{"compound": "Ni3ZnB", "space_group": "Pm-3m, cubic", "method": "WC", "DOS within ~0.2 eV of E_F [states/eV per atom]": 0.714}
{"compound": "Fe2PtNi", "space_group": "Pmmm, orthorhombic", "method": "r2SCAN", "DOS within ~0.2 eV of E_F [states/eV per atom]": 0.622, "mean Fermi speed [10⁵ m/s]": 4.418, "degree of spin polarisation around E_F [%]": -57.30, "largest atomic spin magnetic moment [μ_B]": 3.077}
{"compound": "PdFe", "space_group": "P4/mmm, tetragonal", "system": "lattice parameters set to NiFe values", "method": "PBEsol", "DOS within ~0.2 eV of E_F [states/eV per atom]": 0.992, "degree of spin polarisation around E_F [%]": 15.11, "largest atomic spin magnetic moment [μ_B]": 1.627, "observed": "unstrained PdFe (P4/mmm): ordered moment = 2.9 μB (for Fe, neutron diffraction)"}
{"compound": "FeNbS4", "space_group": "P-6m2, hexagonal", "method": "rVV10", "DOS within ~0.2 eV of E_F [states/eV per atom]": 0.707, "degree of spin polarisation around E_F [%]": -22.75, "largest atomic spin magnetic moment [μ_B]": 1.635, "VRH shear modulus G [GPa]": 19.68, "Young's modulus E in the Hill approximation [GPa]": 52.26, "elastic tensor component C11 [GPa]": 146.8}
{"compound": "Pt2Ni2GeSi3", "space_group": "Pm", "system": "+1% uniaxial strain along [010]", "method": "r2SCAN", "DOS within ~0.2 eV of E_F [states/eV per atom]": 0.219}
{"compound": "tetragonal WSi2", "space_group": "I4/mmm, tetragonal", "system": "-0.75% [100] uniaxial strain", "method": "rSCAN", "DOS within ~0.2 eV of E_F [states/eV per atom]": 0.068, "strain-induced change in total energy [meV/atom]": 0.943, "uniaxial stress (tension positive) [GPa]": -3.114}
{"compound": "CoCu", "space_group": "P-6m2", "system": "+1.6% biaxial strain in the (10-10) plane", "method": "vdW-DF", "DOS within ~0.2 eV of E_F [states/eV per atom]": 0.980, "mean Fermi speed [10⁵ m/s]": 3.292, "degree of spin polarisation around E_F [%]": -66.52, "largest atomic spin magnetic moment [μ_B]": 1.607}
{"compound": "SbScSeTe2", "space_group": "R3m, rhombohedral", "method": "PBE+D3(BJ)", "remark": "doubtful", "DOS within ~0.2 eV of E_F [states/eV per atom]": 0.022}